Within HSE06+D3, Sn₃S₃Se₂Te [Cm] is found to have an average spacing between adjacent layers of 6.324 Å. The (001) surface of Ir4Al [I4/m] (9.6 Å film) was studied in SevenNet-l3i5 (machine-learned potential), where its specific surface energy equals 2.4 J m⁻². Cu substituting for Zn in ZrAgZn2 [P4/mmm] (1 in 16) was studied in HSE06, where its mean density of states in a window of roughly ±0.4 eV centred on E_F equals 0.455 states/eV per atom. Sc substituting for Ta (site 1 of 2) in Ta2TiSiC4 [P3m1] (1 in 8) was studied in r²SCAN, where its mean density of states in a window of roughly ±0.4 eV centred on E_F equals 0.265 states/eV per atom. Within HISS, Li₂InSbSe₄ [I-4m2] is found to have a theoretical VBM–CBM gap of 0.0 eV. YScIr [P-62m] was studied in PBEsol, where its mean density of states in a window of roughly ±0.2 eV centred on E_F equals 1.258 states/eV per atom, its Voigt–Reuss–Hill shear modulus equals 22.79 GPa, its E_VRH equals 63.74 GPa, its elastic constant C11 equals 138.1 GPa, its elastic constant C12 equals 88.65 GPa and its elastic constant C13 equals 92.15 GPa. Y₃NiIn₂Ga₃ [P-62m] was studied in PBEsol, where its formation energy equals -0.6 eV per atom. Within r²SCAN, the (10-10) surface plane of YCuIn [P-62m] (6.4-Å-thick slab) is found to have a specific surface energy of 1.5 J m⁻². Within r2SCAN+D3(BJ), the (10-10) surface plane of MgTiN₂ [R-3m] (4.3-Å-thick slab) is found to have a specific surface energy of 3.4 J m⁻². Within HSE06, Be substituting for Mg (site 1 of 2) in Mg3Cd3Zn2S8 [P-4] (1 in 6) is found to have an energy of substitution of 1.1 eV. Within HSE06, a neutral Zr vacancy (site 2 of 2) in Zr4NbN5 [R-3m] (30-atom cell, from the pure elements) (remark: doubtful: it includes the strain energy of another functional's geometry) is found to have a ΔE_f of 3.2 eV. A sheet of U4O8BrCl3 was studied in optB86b-vdW+U+SOC (remark: doubtful), where its VBM depth below vacuum equals 7.6 eV. The (010) surface of Au4Cu2Zn3 [C2/m] (5.7 Å film) was studied in r²SCAN, where its specific surface energy equals 1.2 J m⁻². Within OFR2, Lu incorporated on the Sc sublattice (15-fold site) in Sc₅Si₃ [P6₃/mcm] (sublattice concentration 1/30) is found to have a mean density of states in a window of roughly ±0.4 eV centred on E_F of 0.640 states/eV per atom. Within PBEsol, FeCu₈ [I4/mmm] (remark: not the ground state) is found to have a mean density of states in a window of roughly ±0.2 eV centred on E_F of 0.659 states/eV per atom, a degree of spin polarisation around E_F of -55.18 % and a largest atomic spin magnetic moment of 2.659 Bohr magnetons. Ag incorporated on the Pd sublattice (13-fold site) in Pd₃B [Pnma] (sublattice concentration 1/24) was studied in r²SCAN, where its energy of substitution equals 0.7 eV. Ge incorporated on the Sb sublattice in La₃Co₃Sb [P6₃/m] (sublattice concentration 1/4) was studied in PBEsol, where its mean density of states in a window of roughly ±0.4 eV centred on E_F equals 1.243 states/eV per atom, its degree of spin polarisation around E_F equals -40.30 %, its total magnetic moment per cell equals 8.343 Bohr magnetons and its largest atomic spin magnetic moment equals 1.027 Bohr magnetons. Within r²SCAN, neutral antisite Mn on the Sb sublattice in CrMnSb₂O₈ [Cmmm] (24-atom cell, μ_i = μ_i(pure element)) (remark: not the ground state; doubtful) is found to have a ΔE_f of -0.8 eV. Ta incorporated on the Te sublattice in TeO₃ [P6₃22] (sublattice concentration 1/12) was studied in HSE06, where its total magnetic moment per cell equals 1 Bohr magnetons and its largest atomic spin magnetic moment equals 0.120 Bohr magnetons. Within r²SCAN, a neutral vacant Zn site in ZnBiInS₄ [Imma] (28-atom host supercell) (remark: doubtful: the moment doesn't fit the electron count, so bands are partly filled on this k-mesh) is found to have a total magnetic moment per cell of 1.043 Bohr magnetons and a largest atomic spin magnetic moment of 0.074 Bohr magnetons. As incorporated on the S sublattice (next to 2 Sn and 1 Ta) in TaSn₃S₄Se₄ [P2/m] (sublattice concentration 1/8) was studied in HSE06+D3(BJ), where its energy of substitution equals 1.7 eV. Within PET-MAD-S 1.6 (machine-learned potential), AgBiF₄ [P4/mmm] is found to have a formation energy of -2.1 eV per atom. Within TM, the (001) surface plane of Cd₂CuP₂O₈ [P-1] (6.5-Å-thick slab) is found to have a largest atomic spin magnetic moment of 0.644 Bohr magnetons. CrCu₈ [I4/mmm] was studied in HSE06, where its magnetic moment equals 0.5 μB per atom.